Calculated properties

compound; symmetry; method; remark; SrCaO2–SrMgO2 mixing energy (I41/amd endmembers as reference) [meV/atom]
Sr2CaMgO4; I-4m2; DFT (PBEsol); doubtful: the cell and its end members may not have kept one structure; 23.71